First-principles data

Calculations on an antiparallel bilayer of GaSe-type AlTe in AbbA AccA stacking (sites lettered from the bottom, anions in capitals) with rev-vdW-DF2 (remark: not checked against measurements; sensitive to the choice of valence shells) yield an energy relative to AbbA BaaB stacking of 81.24 meV per unit cell and an interlayer spacing between the facing atomic planes of 4.211 Å.